We ran DFT-PBE on Al3AsPSb (space group No. 156) (+2% strain along [11-20], no Poisson relaxation) and found that its ΔE vs. the undeformed cell is 3.445 meV atom⁻¹ and its uniaxial stress σ (positive in tension) is 2.239 GPa.

We ran SevenNet-l3i5+D3(BJ) (machine-learned potential) on H4Mg3O5 (space group No. 164) ([1-100] axis strained uniaxially by -2%) and found that its ΔE vs. the undeformed cell is 1.624 meV atom⁻¹ and its uniaxial stress σ (positive in tension) is -3.130 GPa.

When cubic lanthanum aluminate (space group No. 221) (ε_biax = +1.5% in the (110) plane) is calculated with PET-OMat-S (machine-learned potential), the ΔE vs. the undeformed cell is 6.267 meV atom⁻¹ and the avg. in-plane stress (+ = tension) is 5.901 GPa.

When IrMn3 (space group No. 194) ([1-100] axis strained uniaxially by -0.75%) is calculated with PET-OMAD-S (machine-learned potential), the ΔE vs. the undeformed cell is 0.739 meV atom⁻¹ and the uniaxial stress σ (positive in tension) is -2.795 GPa.

We ran DFT-PBEsol on CuAu-ordered AsGa2P (space group No. 115) (ε_biax = +1% in the (001) plane) and found that its ΔE vs. the undeformed cell is 1.660 meV atom⁻¹ and its avg. in-plane stress (+ = tension) is 1.224 GPa.

We ran PET-OMat-S (machine-learned potential) on Cr4MgO8 (space group No. 216) (ε_biax = -0.5% in the (001) plane) and found that its ΔE vs. the undeformed cell is 0.231 meV atom⁻¹ and its avg. in-plane stress (+ = tension) is -0.647 GPa.

We ran WC on MgGeN2 (magnesium germanium nitride) (space group No. 160) (ε_biax = +1.6% in the (0001) plane) and found that its ΔE vs. the undeformed cell is 5.681 meV atom⁻¹ and its avg. in-plane stress (+ = tension) is 4.571 GPa.

We ran GFN1-xTB (tight binding) on zinc-blende gallium arsenide (ε_biax = +1.5% in the (001) plane) and found that its ΔE vs. the undeformed cell is 2.682 meV atom⁻¹ and its avg. in-plane stress (+ = tension) is 1.168 GPa.

When hafnium indium carbide MAX phase ([1-100] axis strained uniaxially by +1.2%) is calculated with SevenNet-0 (machine-learned potential), the ΔE vs. the undeformed cell is 1.128 meV atom⁻¹ and the uniaxial stress σ (positive in tension) is 1.681 GPa.

When InN4Sc3 (space group No. 215) (ε_biax = -1% in the (111) plane) is calculated with DFT-PBE, the ΔE vs. the undeformed cell is 2.412 meV atom⁻¹ and the avg. in-plane stress (+ = tension) is -2.474 GPa.

We ran optB88-vdW on BiPb11 (space group No. 25) ([001] axis strained uniaxially by -1.6%) (remark: doubtful: the k-mesh, or the interpolation on it, may be too coarse) and found that its ΔE vs. the undeformed cell is 1.218 meV atom⁻¹ and its uniaxial stress σ (positive in tension) is -0.799 GPa.

When Cs2MgH2F2 (space group I4/mmm) (-1.5% uniaxial strain along [001]) is calculated with DFT-PBEsol, the ΔE vs. the undeformed cell is 0.602 meV atom⁻¹ and the uniaxial stress σ (positive in tension) is -0.523 GPa.

We ran rigid-ion Morse (force field) on orthorhombic perovskite strontium zirconate (space group No. 62) (ε_biax = +0.75% in the (001) plane) and found that its ΔE vs. the undeformed cell is 1.391 meV atom⁻¹ and its avg. in-plane stress (+ = tension) is 2.146 GPa.

When MgSe4Zn3 (space group No. 156) (under biaxial strain of +4.5% in the (0001) plane, other dimensions fixed) is calculated with DFT-PBE, the ΔE vs. the undeformed cell is 32.31 meV atom⁻¹ and the avg. in-plane stress (+ = tension) is 4.670 GPa.

We ran DFT (r2SCAN) on Au4N3Br2Cl (space group C2) (+3% uniaxial strain along [100]) and found that its ΔE vs. the undeformed cell is 2.775 meV atom⁻¹ and its uniaxial stress σ (positive in tension) is 1.484 GPa.

When S6SnTa3 (space group No. 193) (ε_biax = -0.8% in the (11-20) plane) is calculated with MACE-MPA-0 (machine-learned potential), the ΔE vs. the undeformed cell is 1.088 meV atom⁻¹ and the avg. in-plane stress (+ = tension) is -1.011 GPa.